monoclinic Tl$_3$VCl$_7$ (space group Cm)
functional: DFT-HSE06
calculated direct band gap: 1.33 eV